First-principles data

At the PBE+D3(BJ) level, CrVS4 in P2/m (+2% biaxial strain in the (001) plane) shows a longest V–X distance (X = first-shell neighbor) of 2.352 angstrom and a perpendicular strain ε_⊥ along the (001) normal of -2.302 %.

At the GGA-PBE level, ordered NbAs0.5P0.5 in Imm2 ([100] axis strained uniaxially by +0.5%) shows a wavenumber of the lowest-lying optical phonon at the Brillouin zone centre (negative if imaginary) of 153.7 cm^-1.

According to MACE-MPA-0 (machine-learned potential), GePbCSn in R3m (remark: doubtful: it includes the strain energy of another functional's geometry) has a formation energy from the elements of 0.73 eV/atom.

According to SevenNet-l3i5 (machine-learned potential), CuCaOS in Pmmm (remark: without LO-TO splitting) has a highest Γ-point phonon frequency of 369 cm^-1.

At the GGA-PBE level, ZrMg7 in Fm-3m (remark: without LO-TO splitting) shows a highest Γ-point phonon frequency of 259 cm^-1.

At the PBE+U level, TiNiAgO4 in Imma shows a volume of 11.9 Å^3/atom.

According to PET-MAD-S 1.6 (machine-learned potential), GeSiO4 in Cc has a volume of 14.7 Å^3/atom.

At the r²SCAN level, Ni3PtFe3 in R3m shows a net spin moment of 1.61 μB per atom.

According to GGA-PBE, rutile TiO2 in P42/mnm has a formation energy from the elements of -3.02 eV/atom. As measured, it has a formation enthalpy of -944.6 kJ/mol (rutile, 298.15 K).

At the HSE06@PBE level, a sheet of Hf2S3Se shows a theoretical band gap of 1.66 eV.

At the r2SCAN+D3(BJ) level, Hf2BiKO6 in C2/m shows a wavenumber of the lowest-lying optical phonon at the Brillouin zone centre (negative if imaginary) of -46.56 cm^-1.

According to HSE06@PBE, ordered Cd0.5Zn0.5Cl2 in C2/m ((100)-plane biaxial strain: -1.2%) has a theoretical band gap of 5.03 eV.